Computed values

At the RPBE level, InAlAs2 (space group R3m) shows a reciprocal of the direction-averaged inverse hole effective mass of 0.104 m_0.